Computed values

Within PET-OMAD-S (machine-learned potential), InAlPSb (P3m1) is found to have a modulus of rigidity (Hill average) of 26.60 GPa, a VRH Young's modulus of 69.04 GPa, a C11 of 94.76 GPa, a C12 of 43.47 GPa, a C13 of 30.69 GPa and a C33 of 113.7 GPa.